First-principles data

1. CdTe, Sn(Te): DD-RSH-CAM d_min(Sn–Te), q = +4 2.96 Å, Δr(Sn) from the lattice site, q = +4 2.34 Å, d_min(Sn–Cd), q = +2 2.83 Å, Δr(Sn) from the lattice site, q = +2 1.80 Å, d_min(Sn–Cd), q = 0 2.76 Å, Δr(Sn) from the lattice site, q = 0 0.07 Å